Relaxed structures from a DFT study of these cases:
- a 2-atom W cluster on bare monoclinic WO3(001)
- a single W adatom on bare monoclinic WO3(001)
- a 3-atom W cluster on bare monoclinic WO3(001)
- a 4-atom W cluster on bare monoclinic WO3(001)
- a 5-atom W cluster on bare monoclinic WO3(001)
- a 6-atom W cluster on bare monoclinic WO3(001)

They can include metastable forms and reference structures, such as a clean host or a free molecule. Learned potentials proposed many of the starting structures, and made any amorphous part.

A slab (O96W36, net moment 2 μB), relaxed in r2SCAN+rVV10 with the first 64 atoms held:
132
Lattice="10.4162 0 0 -0.0416 10.4161 0 0 0 34.3" pbc="T T F"
O 4.424 1.112 2
O 9.318 1.441 2.007
O 9.612 6.32 2
O 4.089 6.649 2.007
W 4.149 1.048 3.661
W 9.276 1.123 3.662
O 8.126 4.812 3.746
O 2.88 4.854 3.699
W 4.048 6.331 3.662
W 9.336 6.256 3.661
O 2.897 10.02 3.746
O 8.067 10.062 3.699
O 2.665 2.281 3.782
O 5.56 5.126 3.781
O 7.852 7.489 3.782
O 0.332 10.335 3.781
O 7.857 2.3 4.171
O 0.109 2.528 4.24
O 5.28 2.56 4.194
O 0.368 5.108 4.168
O 2.628 7.508 4.171
O 5.297 7.736 4.24
O 0.051 7.768 4.194
O 5.555 10.316 4.168
W 1.564 3.659 4.407
W 6.673 3.763 4.408
W 6.751 8.867 4.407
W 1.444 8.971 4.408
O 9.296 0.739 5.964
O 3.805 1.02 5.976
O 4.067 5.947 5.964
O 8.992 6.228 5.976
O 1.916 3.687 6.095
O 6.723 4.072 6.104
O 7.103 8.895 6.095
O 1.494 9.28 6.104
W 4.214 0.994 7.665
W 9.344 1.102 7.664
O 0.459 2.131 7.727
O 5.624 2.179 7.666
O 8.207 2.538 7.728
O 0.05 4.708 7.725
W 9.402 6.202 7.665
W 4.115 6.31 7.664
O 5.646 7.339 7.727
O 0.395 7.387 7.666
O 2.978 7.746 7.728
O 5.237 9.916 7.725
O 3.039 2.491 8.233
O 5.211 4.751 8.222
O 2.626 5.152 8.223
O 8.226 7.699 8.233
O -0.018 9.959 8.222
O 7.813 10.36 8.223
W 1.601 3.622 8.293
W 6.707 3.694 8.293
O 7.883 5.107 8.284
W 6.788 8.83 8.293
W 1.478 8.902 8.293
O 2.654 10.315 8.284
O 4.554 1.029 9.857
O 9.432 1.367 9.868
O 9.741 6.237 9.857
O 4.203 6.575 9.868
O 6.704 3.28 9.99
O 1.24 3.577 10.004
O 1.468 8.48 9.992
O 6.409 8.772 10.009
O 8.205 9.916 11.547
W 4.21 0.957 11.558
W 9.421 1.013 11.594
O 3.085 4.693 11.594
O 8.295 4.677 11.616
O 5.701 5.096 11.64
W 4.197 6.209 11.555
W 9.404 6.171 11.562
O 3.062 9.867 11.554
O 2.718 2.1 11.701
O 7.926 7.319 11.693
O 0.459 10.262 11.775
O 7.915 2.145 12.034
O 2.688 7.255 11.984
O 5.286 2.483 12.122
W 6.769 3.592 12.113
O 0.485 5.077 12.093
W 1.586 8.766 12.101
W 6.799 8.805 12.118
O 5.646 10.293 12.102
O 0.154 2.443 12.191
W 1.628 3.603 12.167
O 0.08 7.674 12.16
O 5.317 7.652 12.18
O 9.151 0.634 13.611
O 3.852 0.816 13.726
O 9.003 6.056 13.732
O 4.111 5.859 13.823
O 1.996 3.696 13.927
O 6.753 3.989 13.885
O 1.947 8.91 13.866
O 7.084 8.78 13.968
O 0.65 2.035 15.15
W 9.588 1.019 15.294
W 4.221 0.916 15.401
O 5.678 2.079 15.439
O 8.305 2.494 15.417
W 9.44 6.126 15.391
O 0.566 7.154 15.368
O 0.148 9.737 15.381
W 4.164 6.017 15.529
O 0.134 4.639 15.737
O 5.683 7.201 15.801
W 1.696 8.679 15.844
O 5.357 9.907 15.775
W 6.823 3.617 15.855
W 6.782 8.629 15.869
O 3.153 2.333 16.034
W 1.637 3.479 15.961
O 3.126 7.512 16.032
O 5.317 4.685 16.147
O 8.003 5.044 16.097
O 8.477 7.607 16.098
O 2.781 10.174 16.092
O 8.084 10.25 16.1
O 2.748 4.969 16.22
W 9.744 9.67 17.338
W 7.889 1.403 17.405
O 1.005 2.86 17.577
O 0.993 8.633 17.579
O 6.84 3.029 17.653
O 6.838 8.869 17.853
W 10.124 1.462 18.222
W 7.901 9.917 18.953

A slab (O96W36, net moment 1.7 μB), relaxed in r2SCAN+rVV10 with the first 64 atoms held:
132
Lattice="10.4162 0 0 -0.0416 10.4161 0 0 0 34.3" pbc="T T F"
O 4.424 1.112 2
O 9.318 1.441 2.007
O 9.612 6.32 2
O 4.089 6.649 2.007
W 4.149 1.048 3.661
W 9.276 1.123 3.662
O 8.126 4.812 3.746
O 2.88 4.854 3.699
W 4.048 6.331 3.662
W 9.336 6.256 3.661
O 2.897 10.02 3.746
O 8.067 10.062 3.699
O 2.665 2.281 3.782
O 5.56 5.126 3.781
O 7.852 7.489 3.782
O 0.332 10.335 3.781
O 7.857 2.3 4.171
O 0.109 2.528 4.24
O 5.28 2.56 4.194
O 0.368 5.108 4.168
O 2.628 7.508 4.171
O 5.297 7.736 4.24
O 0.051 7.768 4.194
O 5.555 10.316 4.168
W 1.564 3.659 4.407
W 6.673 3.763 4.408
W 6.751 8.867 4.407
W 1.444 8.971 4.408
O 9.296 0.739 5.964
O 3.805 1.02 5.976
O 4.067 5.947 5.964
O 8.992 6.228 5.976
O 1.916 3.687 6.095
O 6.723 4.072 6.104
O 7.103 8.895 6.095
O 1.494 9.28 6.104
W 4.214 0.994 7.665
W 9.344 1.102 7.664
O 0.459 2.131 7.727
O 5.624 2.179 7.666
O 8.207 2.538 7.728
O 0.05 4.708 7.725
W 9.402 6.202 7.665
W 4.115 6.31 7.664
O 5.646 7.339 7.727
O 0.395 7.387 7.666
O 2.978 7.746 7.728
O 5.237 9.916 7.725
O 3.039 2.491 8.233
O 5.211 4.751 8.222
O 2.626 5.152 8.223
O 8.226 7.699 8.233
O -0.018 9.959 8.222
O 7.813 10.36 8.223
W 1.601 3.622 8.293
W 6.707 3.694 8.293
O 7.883 5.107 8.284
W 6.788 8.83 8.293
W 1.478 8.902 8.293
O 2.654 10.315 8.284
O 4.554 1.029 9.857
O 9.432 1.367 9.868
O 9.741 6.237 9.857
O 4.203 6.575 9.868
O 6.738 3.252 9.987
O 1.222 3.588 10.003
O 1.518 8.467 9.991
O 6.4 8.815 10
W 4.217 1.004 11.554
W 9.457 0.981 11.556
O 3.032 4.726 11.57
O 8.289 4.673 11.618
O 5.706 5.046 11.622
W 4.228 6.182 11.554
W 9.385 6.218 11.56
O 7.915 7.365 11.587
O 3.084 9.888 11.637
O 8.231 9.943 11.613
O 0.48 10.263 11.623
O 2.734 2.116 11.653
O 7.964 2.098 12.123
O 5.312 2.467 12.121
W 1.597 3.612 12.149
W 6.836 3.569 12.148
O 2.735 7.308 12.128
O 0.092 7.679 12.128
W 1.611 8.782 12.131
O 5.644 10.289 12.138
O 0.155 2.431 12.159
O 0.453 5.074 12.152
O 5.342 7.631 12.167
W 6.782 8.817 12.162
O 8.828 6.173 13.649
O 9.534 0.562 13.725
O 4.275 5.693 13.665
O 3.805 0.928 13.852
O 2.002 3.53 13.907
O 6.826 3.842 13.932
O 7.11 8.803 13.93
O 1.666 9.171 13.895
O 0.466 7.31 15.111
O 0.162 4.68 15.199
W 4.263 6.072 15.338
W 9.478 6.151 15.26
W 9.483 0.844 15.414
W 4.07 0.931 15.54
O 3.16 7.6 15.453
O 8.261 2.293 15.576
O 5.717 7.264 15.626
O 0.439 2.074 15.809
O 5.583 2.055 15.815
O 5.297 9.914 15.822
W 1.593 3.583 15.915
W 1.64 8.683 15.864
W 6.8 3.439 15.956
O 5.371 4.707 16.021
O 8.091 4.98 16.043
O 2.794 5.114 15.978
O 8.397 7.599 16.032
W 6.747 8.801 15.984
O 7.984 10.244 16.031
O 0.133 9.855 16.052
O 3.023 2.363 16.183
O 2.768 10.141 16.282
O 1.364 7.807 17.449
O 1.048 4.16 17.554
O 7.077 3.487 17.752
O 6.848 8.557 17.779
W 0.556 6.062 17.98
W 8.447 5.008 18.063
W 8.488 7.338 18.075
W 9.69 6.17 19.894

A slab (O96W36, net moment 0.3 μB), relaxed in r2SCAN+rVV10 with the first 64 atoms held:
132
Lattice="10.4162 0 0 -0.0416 10.4161 0 0 0 34.3" pbc="T T F"
O 4.424 1.112 2
O 9.318 1.441 2.007
O 9.612 6.32 2
O 4.089 6.649 2.007
W 4.149 1.048 3.661
W 9.276 1.123 3.662
O 8.126 4.812 3.746
O 2.88 4.854 3.699
W 4.048 6.331 3.662
W 9.336 6.256 3.661
O 2.897 10.02 3.746
O 8.067 10.062 3.699
O 2.665 2.281 3.782
O 5.56 5.126 3.781
O 7.852 7.489 3.782
O 0.332 10.335 3.781
O 7.857 2.3 4.171
O 0.109 2.528 4.24
O 5.28 2.56 4.194
O 0.368 5.108 4.168
O 2.628 7.508 4.171
O 5.297 7.736 4.24
O 0.051 7.768 4.194
O 5.555 10.316 4.168
W 1.564 3.659 4.407
W 6.673 3.763 4.408
W 6.751 8.867 4.407
W 1.444 8.971 4.408
O 9.296 0.739 5.964
O 3.805 1.02 5.976
O 4.067 5.947 5.964
O 8.992 6.228 5.976
O 1.916 3.687 6.095
O 6.723 4.072 6.104
O 7.103 8.895 6.095
O 1.494 9.28 6.104
W 4.214 0.994 7.665
W 9.344 1.102 7.664
O 0.459 2.131 7.727
O 5.624 2.179 7.666
O 8.207 2.538 7.728
O 0.05 4.708 7.725
W 9.402 6.202 7.665
W 4.115 6.31 7.664
O 5.646 7.339 7.727
O 0.395 7.387 7.666
O 2.978 7.746 7.728
O 5.237 9.916 7.725
O 3.039 2.491 8.233
O 5.211 4.751 8.222
O 2.626 5.152 8.223
O 8.226 7.699 8.233
O -0.018 9.959 8.222
O 7.813 10.36 8.223
W 1.601 3.622 8.293
W 6.707 3.694 8.293
O 7.883 5.107 8.284
W 6.788 8.83 8.293
W 1.478 8.902 8.293
O 2.654 10.315 8.284
O 4.554 1.029 9.857
O 9.432 1.367 9.868
O 9.741 6.237 9.857
O 4.203 6.575 9.868
O 6.745 3.306 10.009
O 1.204 3.58 10.001
O 1.541 8.518 10.001
O 6.372 8.805 9.994
W 4.234 1.022 11.558
W 9.412 0.979 11.557
O 2.73 2.129 11.633
O 3.002 4.739 11.562
W 4.17 6.202 11.56
W 9.408 6.245 11.555
O 7.896 7.371 11.562
O 8.192 9.942 11.557
O 8.264 4.714 11.724
O 5.66 5.056 11.726
O 0.455 10.266 11.691
O 3.06 9.922 11.778
O 7.944 2.116 12.114
O 5.311 2.482 12.097
W 1.575 3.589 12.119
W 6.821 3.604 12.148
O 0.428 5.067 12.13
O 2.714 7.324 12.127
O 0.097 7.705 12.057
W 6.763 8.794 12.128
O 5.629 10.287 12.125
O 0.137 2.416 12.187
O 5.317 7.627 12.184
W 1.591 8.818 12.191
O 8.98 6.431 13.631
O 9.375 0.465 13.681
O 4.136 5.725 13.768
O 3.903 1.119 13.874
O 2.014 3.539 13.882
O 7.097 8.785 13.915
O 6.784 3.802 14
O 1.554 9.018 14.016
O 0.558 5.195 15.084
W 9.432 0.893 15.34
O 0.132 2.393 15.328
W 9.442 6.176 15.278
W 4.192 6.104 15.436
O 5.303 7.623 15.526
W 4.108 1.097 15.567
O 7.971 2.04 15.655
O 2.79 7.378 15.712
W 1.52 3.648 15.82
O 8.546 4.636 15.772
O 5.572 10.302 15.77
W 6.816 3.545 15.938
W 6.701 8.864 15.903
O 7.889 7.18 16.011
O 0.06 7.627 15.975
W 1.672 8.868 16.035
O 8.246 9.932 16.024
O 0.406 10.312 16.048
O 5.338 2.446 16.085
O 5.664 5.085 16.075
O 2.692 2.195 16.182
O 2.992 4.825 16.161
O 3.073 10.046 16.23
O 0.575 3.985 17.348
O 7.405 3.695 17.696
O 6.665 8.555 17.712
O 1.456 8.519 17.826
W 9.154 4.659 17.895
W -0.016 7.143 18.032
W 8.044 7.094 18.053
W 9.276 5.927 19.876

A slab (O96W36, net moment 3.4 μB), relaxed in r2SCAN+rVV10 with the first 64 atoms held:
132
Lattice="10.4162 0 0 -0.0416 10.4161 0 0 0 34.3" pbc="T T F"
O 4.424 1.112 2
O 9.318 1.441 2.007
O 9.612 6.32 2
O 4.089 6.649 2.007
W 4.149 1.048 3.661
W 9.276 1.123 3.662
O 8.126 4.812 3.746
O 2.88 4.854 3.699
W 4.048 6.331 3.662
W 9.336 6.256 3.661
O 2.897 10.02 3.746
O 8.067 10.062 3.699
O 2.665 2.281 3.782
O 5.56 5.126 3.781
O 7.852 7.489 3.782
O 0.332 10.335 3.781
O 7.857 2.3 4.171
O 0.109 2.528 4.24
O 5.28 2.56 4.194
O 0.368 5.108 4.168
O 2.628 7.508 4.171
O 5.297 7.736 4.24
O 0.051 7.768 4.194
O 5.555 10.316 4.168
W 1.564 3.659 4.407
W 6.673 3.763 4.408
W 6.751 8.867 4.407
W 1.444 8.971 4.408
O 9.296 0.739 5.964
O 3.805 1.02 5.976
O 4.067 5.947 5.964
O 8.992 6.228 5.976
O 1.916 3.687 6.095
O 6.723 4.072 6.104
O 7.103 8.895 6.095
O 1.494 9.28 6.104
W 4.214 0.994 7.665
W 9.344 1.102 7.664
O 0.459 2.131 7.727
O 5.624 2.179 7.666
O 8.207 2.538 7.728
O 0.05 4.708 7.725
W 9.402 6.202 7.665
W 4.115 6.31 7.664
O 5.646 7.339 7.727
O 0.395 7.387 7.666
O 2.978 7.746 7.728
O 5.237 9.916 7.725
O 3.039 2.491 8.233
O 5.211 4.751 8.222
O 2.626 5.152 8.223
O 8.226 7.699 8.233
O -0.018 9.959 8.222
O 7.813 10.36 8.223
W 1.601 3.622 8.293
W 6.707 3.694 8.293
O 7.883 5.107 8.284
W 6.788 8.83 8.293
W 1.478 8.902 8.293
O 2.654 10.315 8.284
O 4.554 1.029 9.857
O 9.432 1.367 9.868
O 9.741 6.237 9.857
O 4.203 6.575 9.868
O 6.76 3.273 10.012
O 1.184 3.631 10.021
O 1.506 8.457 10.006
O 6.391 8.794 10.021
O 2.706 2.171 11.488
O 8.255 9.934 11.535
W 4.199 0.999 11.558
W 9.455 0.976 11.555
O 3.073 4.737 11.613
O 5.729 5.072 11.616
W 4.249 6.197 11.557
W 9.409 6.212 11.556
O 7.905 7.298 11.618
O 3.065 9.841 11.564
O 0.497 10.288 11.648
O 8.331 4.679 11.696
W 1.592 3.603 12.031
W 6.787 8.813 12.033
O 7.959 2.087 12.141
O 5.301 2.479 12.138
W 6.837 3.575 12.128
O 0.485 5.1 12.104
O 0.07 7.703 12.063
W 1.612 8.767 12.092
O 5.64 10.303 12.109
O 0.149 2.433 12.191
O 2.726 7.288 12.15
O 5.318 7.647 12.174
O 3.478 0.939 13.49
O 9.447 0.424 13.712
O 4.375 5.724 13.757
O 7.263 8.723 13.82
O 1.958 3.629 13.869
O 6.874 3.967 13.897
O 9.135 6.247 13.856
O 1.518 9.011 13.922
O 5.321 9.835 14.826
W 4.347 0.935 15.045
O 5.982 1.929 15.218
W 9.583 0.874 15.367
O 8.624 2.491 15.435
W 4.252 6.148 15.416
O 3.085 7.579 15.39
O 0.656 1.99 15.484
W 9.325 6.252 15.569
O 3.464 2.57 15.741
O 0.151 4.687 15.724
W 6.798 8.882 15.665
W 7.092 3.482 15.849
W 1.618 3.638 15.762
O 5.659 7.328 15.806
O 2.716 10.389 15.776
W 1.601 8.695 15.896
O 2.795 5.118 16.04
O 0.456 7.244 16.091
O 8.281 7.74 16.06
O 0.085 9.872 16.113
O 7.894 0.158 16.162
O 5.35 4.721 16.321
O 8.089 5.083 16.305
W 6.29 1.344 17.173
O 5.781 9.754 17.386
W 3.887 10.266 17.364
O 1.868 3.135 17.575
O 2.315 8.889 17.569
W 3.622 2.246 17.655
O 7.423 2.847 17.883
W 5.633 3.678 17.932

A slab (O96W36, net moment 1.4 μB), relaxed in r2SCAN+rVV10 with the first 64 atoms held:
132
Lattice="10.4162 0 0 -0.0416 10.4161 0 0 0 34.3" pbc="T T F"
O 4.424 1.112 2
O 9.318 1.441 2.007
O 9.612 6.32 2
O 4.089 6.649 2.007
W 4.149 1.048 3.661
W 9.276 1.123 3.662
O 8.126 4.812 3.746
O 2.88 4.854 3.699
W 4.048 6.331 3.662
W 9.336 6.256 3.661
O 2.897 10.02 3.746
O 8.067 10.062 3.699
O 2.665 2.281 3.782
O 5.56 5.126 3.781
O 7.852 7.489 3.782
O 0.332 10.335 3.781
O 7.857 2.3 4.171
O 0.109 2.528 4.24
O 5.28 2.56 4.194
O 0.368 5.108 4.168
O 2.628 7.508 4.171
O 5.297 7.736 4.24
O 0.051 7.768 4.194
O 5.555 10.316 4.168
W 1.564 3.659 4.407
W 6.673 3.763 4.408
W 6.751 8.867 4.407
W 1.444 8.971 4.408
O 9.296 0.739 5.964
O 3.805 1.02 5.976
O 4.067 5.947 5.964
O 8.992 6.228 5.976
O 1.916 3.687 6.095
O 6.723 4.072 6.104
O 7.103 8.895 6.095
O 1.494 9.28 6.104
W 4.214 0.994 7.665
W 9.344 1.102 7.664
O 0.459 2.131 7.727
O 5.624 2.179 7.666
O 8.207 2.538 7.728
O 0.05 4.708 7.725
W 9.402 6.202 7.665
W 4.115 6.31 7.664
O 5.646 7.339 7.727
O 0.395 7.387 7.666
O 2.978 7.746 7.728
O 5.237 9.916 7.725
O 3.039 2.491 8.233
O 5.211 4.751 8.222
O 2.626 5.152 8.223
O 8.226 7.699 8.233
O -0.018 9.959 8.222
O 7.813 10.36 8.223
W 1.601 3.622 8.293
W 6.707 3.694 8.293
O 7.883 5.107 8.284
W 6.788 8.83 8.293
W 1.478 8.902 8.293
O 2.654 10.315 8.284
O 4.554 1.029 9.857
O 9.432 1.367 9.868
O 9.741 6.237 9.857
O 4.203 6.575 9.868
O 6.738 3.308 10.017
O 1.195 3.566 10.014
O 1.479 8.497 10.019
O 6.389 8.761 10.017
W 9.383 0.94 11.546
O 3.073 4.671 11.514
W 4.147 6.152 11.548
O 8.247 9.889 11.498
W 4.272 1.02 11.591
W 9.457 6.229 11.554
O 7.886 7.261 11.602
O 3.072 9.856 11.616
O 2.714 2.109 11.673
O 8.346 4.669 11.67
O 5.711 5.083 11.737
O 0.476 10.309 11.735
O 0.503 5.122 12.005
O 2.683 7.255 12.031
O 7.923 2.079 12.077
O 5.324 2.486 12.127
W 1.543 3.553 12.052
W 6.869 3.627 12.126
O 0.048 7.716 12.119
W 6.758 8.728 12.052
W 1.626 8.813 12.08
O 5.697 10.266 12.08
O 0.102 2.446 12.176
O 5.304 7.631 12.21
O 3.809 0.771 13.604
O 9.34 0.565 13.696
O 4.019 5.796 13.717
O 1.787 3.786 13.838
O 9.117 6.067 13.82
O 7.334 8.704 13.793
O 6.985 3.92 13.92
O 1.691 8.925 13.953
O 5.903 2.035 15.088
O 5.409 9.722 15.2
W 4.431 1.024 15.258
O 5.837 7.122 15.321
W 9.527 0.9 15.371
O 0.568 2.035 15.413
W 4.314 6.104 15.383
O 3.211 2.538 15.516
W 9.355 6.058 15.514
W 6.961 8.707 15.74
O 8.43 2.381 15.792
W 1.689 3.634 15.822
O 0.498 7.184 15.826
W 6.883 3.494 15.919
O 0.131 4.642 15.9
O 3.32 7.635 15.921
W 1.579 8.631 15.859
O 5.342 4.644 15.973
O 0.146 9.928 16.002
O 7.977 10.231 16.005
O 2.878 10.257 16.049
O 2.778 5.103 16.083
O 8.374 7.55 16.114
O 8 4.966 16.253
W 4.594 9.629 17.204
W 2.733 1.367 17.39
O 6.364 2.737 17.512
O 6.224 8.595 17.485
O 1.675 3.017 17.609
O 1.744 8.805 17.863
W 5.003 1.388 18.145
W 2.82 9.867 18.915

A slab (O96W36, net moment 3 μB), relaxed in r2SCAN+rVV10 with the first 64 atoms held:
132
Lattice="10.4162 0 0 -0.0416 10.4161 0 0 0 34.3" pbc="T T F"
O 4.424 1.112 2
O 9.318 1.441 2.007
O 9.612 6.32 2
O 4.089 6.649 2.007
W 4.149 1.048 3.661
W 9.276 1.123 3.662
O 8.126 4.812 3.746
O 2.88 4.854 3.699
W 4.048 6.331 3.662
W 9.336 6.256 3.661
O 2.897 10.02 3.746
O 8.067 10.062 3.699
O 2.665 2.281 3.782
O 5.56 5.126 3.781
O 7.852 7.489 3.782
O 0.332 10.335 3.781
O 7.857 2.3 4.171
O 0.109 2.528 4.24
O 5.28 2.56 4.194
O 0.368 5.108 4.168
O 2.628 7.508 4.171
O 5.297 7.736 4.24
O 0.051 7.768 4.194
O 5.555 10.316 4.168
W 1.564 3.659 4.407
W 6.673 3.763 4.408
W 6.751 8.867 4.407
W 1.444 8.971 4.408
O 9.296 0.739 5.964
O 3.805 1.02 5.976
O 4.067 5.947 5.964
O 8.992 6.228 5.976
O 1.916 3.687 6.095
O 6.723 4.072 6.104
O 7.103 8.895 6.095
O 1.494 9.28 6.104
W 4.214 0.994 7.665
W 9.344 1.102 7.664
O 0.459 2.131 7.727
O 5.624 2.179 7.666
O 8.207 2.538 7.728
O 0.05 4.708 7.725
W 9.402 6.202 7.665
W 4.115 6.31 7.664
O 5.646 7.339 7.727
O 0.395 7.387 7.666
O 2.978 7.746 7.728
O 5.237 9.916 7.725
O 3.039 2.491 8.233
O 5.211 4.751 8.222
O 2.626 5.152 8.223
O 8.226 7.699 8.233
O -0.018 9.959 8.222
O 7.813 10.36 8.223
W 1.601 3.622 8.293
W 6.707 3.694 8.293
O 7.883 5.107 8.284
W 6.788 8.83 8.293
W 1.478 8.902 8.293
O 2.654 10.315 8.284
O 4.554 1.029 9.857
O 9.432 1.367 9.868
O 9.741 6.237 9.857
O 4.203 6.575 9.868
O 6.747 3.264 10.016
O 1.23 3.588 10.026
O 1.529 8.473 10.015
O 6.397 8.78 10.017
W 9.464 0.936 11.547
O 8.238 9.912 11.52
W 4.203 1.017 11.557
O 2.713 2.11 11.646
O 3.074 4.713 11.593
O 8.324 4.669 11.616
W 4.239 6.175 11.55
W 9.388 6.226 11.554
O 0.509 10.277 11.625
O 5.724 5.083 11.651
O 7.892 7.32 11.661
O 3.092 9.871 11.656
O 7.957 2.084 12.125
O 5.308 2.494 12.095
W 6.857 3.549 12.052
W 1.575 3.616 12.107
O 0.481 5.094 12.101
O 2.708 7.274 12.119
O 0.069 7.7 12.084
W 1.622 8.752 12.081
W 6.753 8.828 12.096
O 5.675 10.316 12.076
O 0.146 2.425 12.197
O 5.294 7.655 12.16
O 9.379 0.396 13.612
O 3.904 0.883 13.698
O 9.064 6.103 13.695
O 4.226 5.812 13.791
O 2.01 3.653 13.883
O 6.868 3.95 13.874
O 7.037 8.826 13.902
O 1.615 9.039 13.92
W 9.591 1.019 15.221
O 0.717 1.948 15.177
W 4.26 0.966 15.383
O 5.747 2.116 15.375
O 8.501 2.51 15.379
W 9.44 6.146 15.373
W 4.284 6.077 15.483
O 0.192 4.659 15.587
O 0.534 7.23 15.558
O 5.715 7.267 15.746
W 6.856 3.628 15.786
O 3.166 7.585 15.823
W 1.709 3.55 15.869
O 8.432 7.671 15.899
W 1.742 8.708 15.853
W 6.877 8.75 15.89
O 5.356 9.965 15.86
O 7.954 0.098 15.971
O 3.248 2.39 16.041
O -0.008 9.883 16.047
O 2.779 10.255 15.973
O 5.403 4.708 16.138
O 8.072 5.074 16.096
O 2.809 5.015 16.163
O 1.098 3.011 17.532
W 8.054 1.356 17.554
O 7.01 2.98 17.552
O 1.419 8.668 17.707
O 7.019 8.816 17.813
W 10.318 9.863 18.036
W 10.294 1.778 18.459
W 8.016 9.879 18.98

A slab (O96W36, net moment 0.5 μB), relaxed in r2SCAN+rVV10 with the first 64 atoms held:
132
Lattice="10.4162 0 0 -0.0416 10.4161 0 0 0 34.3" pbc="T T F"
O 4.424 1.112 2
O 9.318 1.441 2.007
O 9.612 6.32 2
O 4.089 6.649 2.007
W 4.149 1.048 3.661
W 9.276 1.123 3.662
O 8.126 4.812 3.746
O 2.88 4.854 3.699
W 4.048 6.331 3.662
W 9.336 6.256 3.661
O 2.897 10.02 3.746
O 8.067 10.062 3.699
O 2.665 2.281 3.782
O 5.56 5.126 3.781
O 7.852 7.489 3.782
O 0.332 10.335 3.781
O 7.857 2.3 4.171
O 0.109 2.528 4.24
O 5.28 2.56 4.194
O 0.368 5.108 4.168
O 2.628 7.508 4.171
O 5.297 7.736 4.24
O 0.051 7.768 4.194
O 5.555 10.316 4.168
W 1.564 3.659 4.407
W 6.673 3.763 4.408
W 6.751 8.867 4.407
W 1.444 8.971 4.408
O 9.296 0.739 5.964
O 3.805 1.02 5.976
O 4.067 5.947 5.964
O 8.992 6.228 5.976
O 1.916 3.687 6.095
O 6.723 4.072 6.104
O 7.103 8.895 6.095
O 1.494 9.28 6.104
W 4.214 0.994 7.665
W 9.344 1.102 7.664
O 0.459 2.131 7.727
O 5.624 2.179 7.666
O 8.207 2.538 7.728
O 0.05 4.708 7.725
W 9.402 6.202 7.665
W 4.115 6.31 7.664
O 5.646 7.339 7.727
O 0.395 7.387 7.666
O 2.978 7.746 7.728
O 5.237 9.916 7.725
O 3.039 2.491 8.233
O 5.211 4.751 8.222
O 2.626 5.152 8.223
O 8.226 7.699 8.233
O -0.018 9.959 8.222
O 7.813 10.36 8.223
W 1.601 3.622 8.293
W 6.707 3.694 8.293
O 7.883 5.107 8.284
W 6.788 8.83 8.293
W 1.478 8.902 8.293
O 2.654 10.315 8.284
O 4.554 1.029 9.857
O 9.432 1.367 9.868
O 9.741 6.237 9.857
O 4.203 6.575 9.868
O 6.723 3.282 10.023
O 1.233 3.623 10.035
O 1.497 8.456 9.989
O 6.46 8.829 10.006
W 4.217 0.919 11.556
W 9.483 1.016 11.554
O 2.735 2.123 11.62
O 8.32 4.682 11.607
W 9.401 6.184 11.555
W 4.262 6.32 11.586
O 3.093 9.857 11.559
O 8.283 9.926 11.636
O 0.508 10.292 11.599
O 5.709 5.111 11.736
O 7.927 7.317 11.739
O 3.109 4.758 11.813
W 1.638 3.622 11.991
O 5.332 7.763 12.008
O 7.936 2.075 12.101
O 0.107 2.452 12.098
W 6.798 3.554 12.069
O 0.487 5.102 12.085
O 2.731 7.319 12.131
O 5.69 10.353 12.13
O 5.289 2.504 12.168
O 0.072 7.689 12.161
W 1.555 8.796 12.173
W 6.86 8.857 12.211
O 9.555 0.39 13.737
O 3.689 0.747 13.694
O 1.733 3.405 13.813
O 7.037 3.93 13.857
O 9.124 6.066 13.869
O 4.555 6.392 13.894
O 7.059 8.789 13.942
O 1.623 9.195 13.882
O 5.528 2.33 15.009
O 2.92 4.97 15.226
W 4.248 0.824 15.333
W 9.486 0.839 15.393
O 0.03 2.425 15.435
O 8.039 2.003 15.524
W 9.383 6.26 15.556
W 4.242 6.377 15.596
O 0.084 7.799 15.558
W 1.472 3.626 15.674
O 2.824 7.586 15.688
W 4.019 3.373 15.798
W 6.985 3.509 15.776
O 5.51 4.834 15.871
O 5.708 10.255 16.041
O 8.287 4.716 16.14
O 0.409 5.224 16.134
O 5.452 7.602 16.241
W 1.515 8.779 16.242
O 8.42 9.948 16.208
O 8.065 7.325 16.309
O 0.626 0.154 16.366
O 3.019 10.075 16.427
W 6.873 8.856 16.53
W 2.397 1.502 17.049
O 6.462 2.918 17.473
O 3.62 5.728 17.606
O 1.286 3.143 17.733
O 1.378 8.362 17.877
W 4.592 2.461 18.012
W 2.881 4.142 18.125
O 6.819 8.982 18.213
